Compound, Space group, Functional, Remark, Result
SnNi3O5, P3, r²SCAN+U+rVV10, -, heat of formation -1.43 eV per atom
Sc2NiO4, P-1, r²SCAN+U, -, average volume per atom 11.0 A^3/atom
Mg5SiP2, C2/c, r²SCAN+rVV10, -, calculated E_gap 0.95 eV
Ce2Co3Al, R-3m, r²SCAN, the magnetic order is undecided, maximum on-site magnetic moment 0.53 μ_B; Js 0.00 T; magnitude of the spin polarisation P at the Fermi energy 0.00 %; magnetic energy difference ΔE = E_other − EFM (lowest-energy other order) -4 meV per magnetic atom